Calculated properties

| crystal | space group | system | functional | remark | result |
|---|---|---|---|---|---|
| vacancy-compensated Na-doped Pca2₁ HfO2, Na on 6.25% of cation sites and vacancies on 4.69% of O sites | - | unstressed, one Hf30Na2O61 special quasi-random structure, single-domain, long axis labelled 1, positive 3 along the polarization relative to the fluorite parent phase | r2SCAN meta-GGA | not checked against measurements | elastic constant C44 72 GPa; elastic constant C55 63 GPa; elastic constant C66 88 GPa |
| m-zirconium oxide | - | silicon-on-zirconium substitution next to interstitial oxygen (Si_{Zr}–O_{i}), charge -1, spin 1/2, about C1 symmetry, nucleus: Si with 4 O at 1.63 to 1.65 Å, part of the defect, 1.63 Å from the atom with the most spin | HSE06 hybrid DFT | this charge is never the stable one; the isotropic part lacks core polarization | ²⁹Si isotropic hyperfine coupling constant 8.53 MHz; ²⁹Si anisotropic HFCC A_aniso (A∥ = A_iso + 2A_aniso) -2.24 MHz |
| copper | Fm-3m | interstitial O paired with Co substituting for Cu, periodic simulation cell of 108 sites | r2SCAN meta-GGA | - | Co–O distance in the lowest-energy configuration found 1.91 Å |
| thermal ALD of Ti5Si3 on Si/Ti-terminated Ti5Si3(0001) from Ti(N(CH3)2)2Cl2, then SiH3Cl | - | doses: 10 Pa for 2 s then 100 Pa for 10 s, with 5 s purges | a mean-field microkinetic model on optB88-vdW//rev-vdW-DF2 (worse than guessing on published processes) | this model missed its lab check; growth from the precursor alone may be false; the model has no sink for the precursor's carbon, so any that stays limits growth; no growth of Ti5Si3; that may be false, as this functional puts deposition too far uphill | net number of Si atoms deposited per unit area per cycle at 200 °C 0.17 atoms/nm²; net number of Ti atoms deposited per unit area per cycle at 200 °C 0.086 atoms/nm² |
| HCOOH(ads) on O-precovered Ru(0001) with an O areal density of 5.9 × 10^14 cm⁻² | - | periodic surface cell of 1.02 square nanometres | rev-vdW-DF2 | - | q_ads (Bader) 0.00 e; adsorption-induced work function shift Δφ -0.68 eV; highest harmonic vibrational frequency of the adsorbate 3018 cm⁻¹ |
| amorphous ternary oxide containing indium and zinc in a mole ratio of 5 to 1 | - | In atom (bonded to 5 O; 3.96 Å from the defect) at an O vacancy (charge +2; the missing O was bonded to 3 In; nearest metals In at 2.3 Å, In at 2.5 Å, In at 3.0 Å, In at 3.6 Å and In at 3.7 Å) | r2SCAN meta-GGA | not checked against measurements; a learned potential made the glass; includes a lasting rearrangement of the glass; without the cell's charged background, about 0.2 eV higher per unit of positive charge; with the core hole its sign may differ | initial-state contribution to the In 1s binding energy shift from the average over In atoms in the defect-free film -0.19 eV; change in the atom's initial-state In 1s binding energy on introducing the defect -0.16 eV |
| amorphous In-Ga oxide (In:Ga = 3:1) | - | O atom (neighbours Ga at 1.86 Å (which has 4 O), In at 2.23 Å (5 O), In at 2.26 Å (6 O), In at 2.59 Å (6 O); 2.4 Å from the defect) at an O vacancy (charge +2; the missing O was bonded to 3 In and 1 Ga; nearest metals In at 1.9 Å, In at 2.2 Å, Ga at 2.4 Å, In at 2.6 Å and In at 3.3 Å) | r2SCAN ΔSCF | not checked against measurements; a learned potential made the glass; without the cell's charged background, about 0.2 eV higher per unit of positive charge | XPS chemical shift ΔEb of the O 1s level relative to its mean in the defect-free film 0.79 eV |
| bare Ge(100) p(2×2) surface with tilted dimers | - | O atom (in MoO2; bonded to Mo, and to Ge of the surface) of the adsorbed product of the step MoO2Cl* → MoO2* + Cl* (earlier: MoO2Cl2 dissociates at its bond to Cl), adsorbate coverage of 0.78 per nm² | HSE06 ΔSCF on r2SCAN+rVV10 geometries | not checked against measurements; the product may have lower forms | ΔBE(O 1s) vs. O bonded to Mo in MoO2Cl2(g) -3.82 eV |
| hydroxylated m-HfO2(-111) (2.3 terminal OH and 2.3 μ-OH per nm²) | - | band of the O-H stretch of OH bonded to two Hf (3 modes per cell) at the reacting site before the step O-H* + O-Hf(OH)3* → (O)2Hf(OH)2* + H2O (earlier: HfCl4 binds at O-H and loses Cl as HCl, then H2O replaces the grafted group's Cl with OH, releasing HCl (three times)), slab model with a cell area of 1.3 nm² | rev-vdW-DF2 | not checked against measurements | integrated IR absorption intensity per cell, polarised along the surface normal 4.7 km/mol |
| amorphous H12Si108 (a-Si:H, 10 at.% H) | - | reaction Si-Si + H2S → Si-SH + H-Si of one molecule with one Si-Si bond, at one 2.36 Å bond picked as typical, with the attacked Si bonded to 4 Si, and the leaving Si to 4 Si at angles of 88°, 102° and 111° to the bond, in the product | r2SCAN+rVV10 | a learned potential made the glass; other bonds change too | Bader charge on the attacked Si atom 0.22 e; Bader charge q(Si) of the leaving atom 0.45 e; Bader charge on the S atom of the molecule -0.58 e; partial charge (Bader) on the transferred H -0.64 e |
| (100) TiO2/SnO2 SL (anatase) | - | repeating sequence of 2 then 1 cation planes, unstressed cell | DFT-LDA | not checked against measurements | energy relative to 0.667 anatase TiO2 + 0.333 rutile SnO2 179.7 meV per formula unit |
| β-Si3N4(0001) surface with 6.0 OH/nm² and 6.0 NH/nm² | - | reaction O-H* + WF6 → O-WF5* + HF (first ligand exchange), computational cell spanning 1.50 nm^2 | r2SCAN+rVV10 | - | TS bond length of the new H-F bond 1.10 Å; TS bond length of the new W-O bond 2.01 Å; TS bond length of the scissile O-H bond 1.28 Å; TS bond length of the scissile W-F bond 2.29 Å; lower bound on the imaginary barrier frequency ω‡ 429 cm⁻¹ |
| niobium(III) nitride | Fm-3m | biaxial tension, εxx = εyy, σzz = 0, z ⊥ (110) | r2SCAN meta-GGA | in r2SCAN the structure is unstable, or nearly so, even before it's strained | E_strain at 0.8% biaxial strain 2.0 meV atom⁻¹; E_strain at 2% biaxial strain 12.7 meV atom⁻¹; E_strain at 4% biaxial strain 49.8 meV atom⁻¹; E_strain at 6% biaxial strain 106.1 meV atom⁻¹; E_strain at 7% biaxial strain 139.5 meV atom⁻¹; E_strain at 7.5% biaxial strain 157.0 meV atom⁻¹ |
| amorphous ternary oxide containing gallium and zinc in a mole ratio of 5 to 1 | - | Ga atom (with a share of the trapped electrons; neighbours O at 1.89, 1.95, 2.01 and 2.06 Å; nearest metal Ga at 2.48 Å; 1.63 Å from the defect) at an O vacancy with one H 2.9 Å away (charge -1; as H on metal; the missing O was bonded to 3 Ga; the metals nearest to the vacant site are Ga at 1.6 Å, Ga at 1.6 Å, Ga at 2.1 Å, Ga at 3.4 Å and Ga at 3.4 Å) | r2SCAN meta-GGA | a learned potential made the glass; metals trap two of the electrons | change in atomic-sphere s occupancy Δns (same atom, with the defect minus without) 0.08 |
| MgZn7Se8 | F-43m | Sb on Se's site, an ordered alloy, on the 16e site with 4 Zn neighbours at a mean 2.47 Å | HSE06 hybrid DFT | not checked against measurements | PL FWHM (300 K, electron capture, initial charge 0) 0.37 eV |
| pristine (110) surface of rutile SnO2 | - | ordered monolayer of the carboxylic acid C12H24O3 (R-COOH → RCOO* + H*, R = 11-hydroxyundecyl, H* on a surface anion), packing density 2.33 molecules/nm², 1 per supercell | optB88-vdW on rev-vdW-DF2 geometries | not checked against measurements; sensitive to the slab's thickness | ΔE_rxn per molecule (vs uncoated surface + gas, negative if favourable) -3.84 eV |
| chd adsorbed on Mo(110) precovered with 2.3 (Cp) per nm² | - | 1.75 nm² cell, chd: 1,3-cyclohexadiene | RPBE//rev-vdW-DF2 | the same calculation in rev-vdW-DF2 missed its lab check on clean surfaces; the clean surface's cell may differ in width | adsorption energy penalty vs. the clean surface (positive = weaker binding) 1.10 eV |
| hydroxylated bixbyite Y2O3(111) surface with 3.1 bridging OH/nm² | - | band of the rock of CH3 bonded to Si (mixed with the antisymmetric Si-C stretch of CH3 bonded to Si; the 2nd highest in wavenumber of 3 such; 2 modes per cell) at the reacting site after the step O-H* + SiMe3(NMe2) → O-SiMe3* + HNMe2, slab model with a cell area of 1.9 nm² | DFT (PBEsol) | not checked against measurements; the product may have lower forms; rough, from few k-points | IR intensity per cell summed over both in-plane directions 91 km/mol |
| acid dissociation [AsO2(H3SiO4)(OH)]⁻ ⇌ [AsO3(H3SiO4)]²⁻ + H⁺ in aqueous solution | - | ligand, in any protonation state: silicate | ωB97M-V/SMD//B3LYP-D4 with 12 explicit outer waters | this method missed its lab check; the method's mean absolute error on like measurements is 1.6 log units | pK_a at 25 °C 5.9; standard Gibbs free energy of reaction at 25 °C 33.8 kJ/mol |
| gaseous NFBr2 | - | name: dibromofluoroamine | binary-encounter-Bethe (BEB) theory on G0W0 levels//ωB97X-D3(BJ) | not checked against measurements | electron kinetic energy at the ionisation cross-section peak (E_peak) 74 eV |
| gallium(III) antimonide | F-43m | antimony recoil atom, struck atom coordinated to 4 Ga, 144 atoms per cell, 0 K, momentum transfer along [0.75 0.4 1], 54° off the direction to a bonded atom, Sb lying 4.1 Å downrange at a lateral offset of 1.4 Å | r2SCAN molecular dynamics | not checked against measurements | stored energy of the relaxed damage for a recoil energy of 13.1 eV 1.40 eV; stored energy of the relaxed damage for a recoil energy of 14.3 eV 5.33 eV |
| h-boron nitride | - | carbon-on-boron substitution next to a silicon-on-boron substitution (C_{B}–Si_{B}), at the measured lattice, charge +1, spin 1/2, about C1 symmetry, nucleus: Si with 3 N at 1.68 to 1.74 Å, part of the defect and with the most spin | r2SCAN on HSE06 geometries | the isotropic part lacks core polarization | ²⁹Si isotropic hyperfine coupling constant -934 MHz; ²⁹Si anisotropic HFCC A_aniso (A∥ = A_iso + 2A_aniso) -61.0 MHz |
| an O vacancy with added S near the interface of amorphous HfO2 on amorphous InGaZnO4 | - | 0.8 Å into the amorphous InGaZnO4 from interface 1 | HSE06 hybrid DFT | one site in one model; the passivant doesn't stay bonded at the defect | net spin magnetic moment in charge state +6 0.00 μ_B; S–O bond length, the shortest bond of the S atom, in charge state +6 1.487 Å; IAO atomic charge of S for the defect in charge state +6 1.70 e |
| corundum (aluminium oxide) | - | carbon-on-oxygen substitution next to a hydrogen interstitial defect (C_{O}–H_{i}), total magnetic moment 1 μB for q = -2 and 0 μB for q = -3 | HISS | one charge is never the lowest (negative U); the pair isn't bound at some charges; the carrier changes its orbital on the way; such barriers missed their lab check, and real ones can be far lower | ΔEb for electron capture, q = -2 (classical, from potential energy curves along the configuration coordinate) 0.07 eV; Marcus barrier height for electron trapping at the defect with charge -2 0.08 eV; Marcus barrier height for hole trapping at the defect with charge -3 1.25 eV |
| the product complex of the gas-phase protolysis WOF4 + HBr → WOBrF3 + HF | - | singlet | r2SCAN-D4//ωB97X-D3(BJ) | not checked against measurements | ΔH_298 with respect to the isolated reactants -5.6 kJ/mol |
| Be-Ge co-doped wurtzite GaN with 12.5% Be and 12.5% Ge on the cation sites | - | stress-free, Ga36Be6Ge6N48 SQS supercell, one configuration, monodomain | DFT-LDA | not checked against measurements | piezoelectric tensor element e33 0.70 C m⁻²; piezoelectric tensor element e31 -0.41 C m⁻²; piezoelectric tensor element e15 -0.28 C m⁻²; substrate-clamped piezoelectric coefficient (e31,f) -0.58 C m⁻² |
| β-gallia | - | calcium-on-gallium substitution next to an oxygen vacancy (Ca_{Ga}–V_{O}), O site with 3 Ga neighbours at a mean 1.91 Å and Ga site with 6 O neighbours at a mean 2.00 Å, magnetic moment 0 μ_B at q = +1 and 1 μ_B at q = 0 | HISS | one charge is never the lowest (negative U) | mass-weighted displacement ΔQ between charge states +1 and 0 8.89 amu^½ Å; max. atomic displacement, +1/0 1.00 Å |
| one Ir adatom at the A step of Os(0001), the step with a square microfacet | - | - | DFT (PBEsol) | - | ΔE(terrace → step foot) -1.570 eV |
| gaseous ZrEt4 | - | name: tetraethylzirconium | binary-encounter-Bethe (BEB) theory on Hartree-Fock orbitals with an ωB97M-V threshold | not checked against measurements | Maxwell-averaged electron ionisation rate coefficient ⟨σv⟩ at Te = 2 eV 1.3e-15 m³/s |
| Al(CH3CH(CH2)CH3)(CH3)(ads) on Al-terminated ZrAl3(110) in the D0₂₃ structure | - | - | r2SCAN+rVV10//rev-vdW-DF2 | the same calculation in rev-vdW-DF2 missed its lab check; some starts fell apart, so it may be short-lived | formation energy relative to Al(s), CH4(g) and H2(g) 2.61 eV |
| gallium monophosphide | - | silver-on-gallium substitution (Ag_{Ga}) | r2SCAN meta-GGA | the spin is unsure | number of singly occupied orbitals in the 0 charge state 2; number of singly occupied orbitals in the -1 charge state 1; number of singly occupied orbitals in the -2 charge state 0.0; local magnetic moment on the Ag atom in charge state 0, within its PAW sphere 0.23 μ_B |
| N-site dangling bond with two Si back-bonds occupied by O instead of N, near the Si2N2O/Si(001) interface | - | distance from interface 2 into the amorphous Si2N2O: 3.2 Å | HISS | one site in one model; not checked against measurements | passivation energy with atoms taken from or released to O2 and N2 molecules, EF at mid-gap of Si (negative exothermic) -4.84 eV |